r²SCAN run on Pt in fcc Rh at the Σ = 11 symmetric tilt boundary, GB plane (113), rotation axis [1-10], most stable site, one solute atom per 0.84 nm² finished: shortest Pt-Rh distance from the solute = 2.71 Å, Bader charge of the Pt solute = -0.33 e, Voronoi volume of the Pt solute = 14.8 Å³
DFT-LDA run on t-ZrO2 (P42/nmc) co-doped on the anion sublattice with 3.12% N and 3.12% Cl, stress-free, Zr32O60N2Cl2 cell (remark: the same calculation in r2SCAN+rVV10 missed its lab check; the tetragonal cell is distorted, and is tetragonal only on average; linear only in small fields; functionals disagree widely) finished: mean static permittivity (at fixed strain) = 50.7, lowest principal static permittivity (at fixed strain) = 21.5, middle principal static permittivity (at fixed strain) = 53.2, highest principal static permittivity (at fixed strain) = 77.4
optB88-vdW on rev-vdW-DF2 geometries run on pristine Pt(111), ordered monolayer of the amine C6H7N (R-NH2 → RNH2*, R = phenyl) (remark: this kind of calculation missed its lab check; at one density or more, not every molecule is bonded to the surface) finished: packing density with the lowest energy per molecule (out of 3.75, 4.28 and 5) = 4.28 molecules/nm²
r²SCAN on r²SCAN+rVV10 geometries run on a-Si3N4 with 4.3 NH2 sites and 4.3 NH sites per nm² of surface, C atom (in a molecule with no bond to the surface; bonded to 3 F and C; one of 2 alike) of intact adsorbed hexafluoroacetylacetone (enol), coverage 0.86 per nm² (remark: one small patch, and a learned potential made the glass; the surface is metastable, as it has a lower form; at best metastable, as a reacted form is lower) finished: Bader charge of C (ground state) = 1.84 e, range of the initial-state C 1s shifts over the like atoms (highest less lowest) = 0.19 eV
r²SCAN on HSE06 geometries run on 4H-CSi, defect pair of an As atom occupying a Si lattice site and a F atom occupying a C lattice site, 4H polytype, charge +1, spin 1/2, on the hexagonal site of Si and the quasi-cubic site of C, about C1 symmetry, nucleus: F with 2 Si at 1.77 Å, part of the defect, 2.59 Å from the atom with the most spin (remark: in a test radical the isotropic part was over 25% off the all-electron value) finished: isotropic ¹⁹F hyperfine coupling a = 409 MHz, axial ¹⁹F hyperfine coupling b (A∥ = a + 2b) = 38.5 MHz
r²SCAN on HSE06 geometries run on sinoite (N2OSi2), Cr atom occupying a Si lattice site, charge -2, spin 2, about C1 symmetry, nucleus: Si with 1 O at 1.64 Å and 3 N at 1.65 to 1.74 Å, 2.97 Å from the atom with the most spin (remark: the isotropic part lacks core polarization) finished: isotropic ²⁹Si hyperfine coupling a = -5.81 MHz, axial ²⁹Si hyperfine coupling b (A∥ = a + 2b) = -0.47 MHz
r²SCAN run on asymmetric 61.9° grain boundary (1 -5 5)/(-7 -1 1) (Σ17) in A15 Mo3Si finished: excess volume per area = 0.21 Å, shortest Si-Si distance = 2.64 Å, shortest Si-Mo distance = 2.36 Å, shortest Mo-Mo distance = 2.42 Å
r²SCAN run on Mo (Im-3m, cubic), H-S pair (interstitial H and S on Mo's site), 108-site supercell, 3.76 Å apart, sharing 1 host neighbour, H beside 4 Mo finished: displacement of S off the lattice site = 0.25 Å
r²SCAN run on H-Ge(100)(2×1) with one Ge-H bond on each dimer atom, recoil ejection of H from the surface, kick along the outward normal to the H atom, which has 1 H-Ge bond to the surface and is outermost, 1.28 nm² cell at 0 K (remark: Bader's method divides the host's own bonds unreliably) finished: mean Bader charge of the Ge bonded to it (before the kick) = 0.28 e
B2GP-PLYP-D3(BJ)//ωB97X-D3(BJ) run on the gas-phase dissociative ionization e⁻ + Sc(NEtMe)2(OH) → Sc(NEtMe)2 + OH⁺ + 2 e⁻ (remark: not checked against measurements) finished: thermochemical threshold energy at 0 K = 18.50 eV
HISS + one-dimensional multiphonon theory with HSE06 coupling run on bixbyite In2O3, defect pair of a Ti atom occupying an In lattice site and the In vacancy, on the In site with 6 O neighbours at a mean 2.18 Å and the In site with 6 O neighbours at a mean 2.19 Å, net spin 1 μB at charge -1 and 0 μB at charge -2, in a metastable form at charge -1 (remark: one charge is never the lowest (negative U); the host also self-traps holes; from an extrapolated curve; near or past the s-wave limit, so it only shows fast capture; such values missed their lab check badly, and real capture can be far faster) finished: direct multiphonon capture cross-section at 300 K (hole capture at charge -2) = 1.2e-14 cm²
HSE run on cubic O3Y2 (Ia-3, cubic), defect pair of a F atom occupying an O lattice site and a Ge atom occupying an Y lattice site, charge -1, spin 1/2, on the Y site with 6 O at a mean 2.28 Å, about C1 symmetry, nucleus: Ge with 2 O at 1.89 to 1.92 Å, part of the defect and with the most spin finished: quadrupole coupling eQVzz/h of ⁷³Ge = -44.2 MHz, field-gradient asymmetry η = 0.61, net spin on the atom (in its Voronoi cell) = 0.541 electrons, net s spin on the atom (in its PAW sphere) = 0.026 electrons, net p spin on the atom (in its PAW sphere) = 0.254 electrons, net d spin on the atom (in its PAW sphere) = 0.002 electrons